Calculated properties

formula & symmetry & case & method & work function [eV] \\
\hline
(111)-oriented Cd$_3$Zr surface & Pm-3m & 10.0 Å thick & DFT-LDA & 4.20 \\
(10-10)-oriented Ni$_2$LaMgAs$_2$ surface & P-3m1 & 10.7 Å thick & r²SCAN & 4.50 \\